First-principles data

With r2SCAN+U, we obtain for Na2CaFeCl6 in P1 a me* at 6° from [011] of 11 mₑ, a me* at 11° from [01−1] of 31 mₑ and a conduction-band effective mass 9° off the bc-plane normal of 47 mₑ. Calculations on HIPbSe in P63mc with r2SCAN+rVV10 yield a mn* parallel to the (001) plane of 0.34 mₑ and a conduction-band effective mass along c of 4.8 mₑ. With r2SCAN+U, we obtain for monoclinic Mo9O26 in P2/c an effective electron mass along c* of 0.14 mₑ, an electron effective mass me* along the a direction of 1.1 mₑ and an effective electron mass in the b direction of 5.0 mₑ. With r2SCAN+rVV10, we obtain for CePbS4Tl2 in P2/m an effective electron mass in the b direction of 5.8 mₑ and an electron effective mass along [101] of 17 mₑ.